With DFT-HSE06, we obtain for W on Sc's site in Sc6WO12 in R-3 a (3+/2+) defect level above the top of the valence band of 3.27 eV, a (3+/2+) defect level below the bottom of the conduction band of 1.39 eV, a (2+/+) defect level above the top of the valence band of 3.53 eV, a (2+/+) defect level below the bottom of the conduction band of 1.13 eV, a (+/0) defect level above the top of the valence band of 3.66 eV and a donor ionization energy (+/0) of 1.00 eV.
With DFT-r2SCAN, we obtain for a (110)-oriented Y4CrOS6 surface in #31 (a half layer of Cr termination above 2 S, from the bulk band edges) an EA of 3.89 eV.
With DFT-r2SCAN, we obtain for a (100)-oriented K2Ir(NH3)Cl5 surface in #62 (H termination above NH2 (out of NH2Cl), Cl (out of NH2Cl) and IrCl2) a surface energy γ of 0.15 J/m^2.
With r2SCAN with HSE06 band edges, we obtain for a vanadium substitutional on Be in chalcopyrite BeSiN2 a zero-phonon energy for electron capture at a centre of charge +2 of 3.10 eV, a reorganisation energy λ for electron capture by a centre of charge +2 of 0.71 eV, an avg. phonon energy (e⁻ capture at q = +2) of 101 meV, a lower-bound estimate of the Huang–Rhys parameter S for electron trapping in charge state +2 of 7.1, a classical nonradiative multiphonon (NMP) barrier for electron capture in charge state +2 of 2.01 eV and an emission peak energy for radiative electron capture in charge state +2 of 2.39 eV.
Calculations on the F–O complex (F_N–O_N) in wurtzite GaN in #186 with DFT-HSE06 yield a (3+/+) defect level above the top of the valence band of 2.04 eV and a (3+/+) defect level below the bottom of the conduction band of 1.16 eV.
Calculations on a dilute Ni solute in delta-TaN in Fm-3m with DFT-r2SCAN (remark: it replaces Ta; with a chemical potential of -0.6 eV for the replaced atom) yield a solution energy relative to the elemental solute of 0.60 eV.
Calculations on a (010)-oriented CuSn2As3 surface in #9 (As termination above CuSnAs) with r2SCAN+rVV10 yield an azimuthally averaged tensile surface stress of 0.2 N/m.
Calculations on a Sr self-interstitial (Sr_i) in SrAl2S4 in #70 with DFT-HSE06 (remark: further charges may be stable) yield a (2+/+) defect level above the top of the valence band of 3.63 eV and a (2+/+) defect level below the bottom of the conduction band of 1.18 eV.
With DFT-HSE06, we obtain for the Mg–H complex (Mg_Al–H_i) in α-Al2O3 (remark: shallow levels aren't counted) a max. stable charge state of 2 e and a lowest stable net charge of -2 e.
With r2SCAN with HSE06 band edges, we obtain for antisite Cu on the Zn sublattice (Cu_Zn) in kesterite-type Cu2ZnSnS4 an acceptor ionization energy (0/−) of 0.17 eV and a (0/−) defect level below the bottom of the conduction band of 1.14 eV.
With DFT-r2SCAN, we obtain for the (001) surface of Sr2Rh4GaSb3 in P-4m2 (ending in half a plane of Sr over Rh) a work function of 2.58 eV.
Calculations on La2Cu2O5 in #15 with DFT-r2SCAN yield a Cu–O nearest-neighbor distance of 1.87 angstrom and a La–O nearest-neighbor distance of 2.38 angstrom.
Calculations on a vacancy on the In sublattice (V_In) in orthorhombic perovskite BiInO3 in #33 (under the most favorable growth conditions for the defect) with r2SCAN with HSE06 band edges yield a midgap formation energy of 0.59 eV.
With r2SCAN with HSE06 band edges, we obtain for a Be substitutional on B (Be_B) in Tm4O4(BO3)Cl in #14 a number of unpaired electrons in the +1 charge state of 0.00, a number of unpaired electrons in the 0 charge state of 1 and a number of unpaired electrons in the -1 charge state of 0.00.
With DFT-r2SCAN, we obtain for a (110)-oriented Li4SeO5 surface in #15 (Li termination above O) a surface energy γ of 0.90 J/m^2.
Calculations on the Al–Al complex (Al_Si–Al_Si) in 4H-SiC in #186 with DFT-HSE06 yield a net spin magnetic moment ms at defect charge -1 of 1 μB and a net spin magnetic moment ms at defect charge -2 of 0 μB.